Task: estimate the DFT-r2SCAN result for Ac2Sb3O9H3 [Pnma].
Answer: computed band gap E_g 2.42 eV

Task: estimate the DFT-HSE06 result for Cs₂CuNbSe₄ [Fddd].
Answer: computed band gap E_g 2.54 eV

Task: estimate the DFT-HSE06 result for Lu₁₆Bi₁₅AuO₄₈ [R3].
Answer: computed band gap E_g 1.84 eV

Task: estimate the r2SCAN+rVV10 result for Er4BTe3 [Cmmm] (remark: 4f levels left out).
Answer: computed band gap E_g 0.00 eV

Q: What does DFT-HSE06 give for Cd2TeSe [I-42d]?
A: The computed band gap E_g is 1.41 eV.

Q: What does DFT-HSE06 give for TlSmS₂ [R-3m] (remark: 4f levels left out)?
A: The computed band gap E_g is 2.30 eV.

Task: estimate the DFT-HSE06 result for Be8SnSi7As4P12 [P1].
Answer: computed band gap E_g 1.60 eV

Q: What does DFT-HSE06 give for GdSeF [P4/nmm]?
A: The computed band gap E_g is 1.82 eV.

Q: What does DFT-HSE06 give for Ag₃BiTe₄ [P2/m]?
A: The computed band gap E_g is 0.00 eV.

Q: What does DFT-HSE06 give for Y₁₅TiGe₁₆O₅₆ [Cm]?
A: The computed band gap E_g is 2.87 eV.

Q: What does DFT-r2SCAN give for Ti₂C [I4₁/amd]?
A: The computed band gap E_g is 0.00 eV.

Q: What does DFT-HSE06 give for BiVO₄ [Pbcn]?
A: The computed band gap E_g is 3.92 eV.

Q: What does DFT-HSE06 give for ScInSe₃ [Cmc2₁]?
A: The computed band gap E_g is 2.03 eV.

Q: What does DD-r2SCANH with spin-orbit coupling give for thortveitite-type Sc₂Ge₂O₇?
A: The computed band gap E_g is 7.77 eV.

Q: What does DD-RSH-CAM with spin-orbit coupling give for ZrTi₂O₆ [P1]?
A: The computed band gap E_g is 5.32 eV.

Q: What does DFT-HSE06 give for Ag₂GeTe₂S [Cmc2₁]?
A: The computed band gap E_g is 0.68 eV.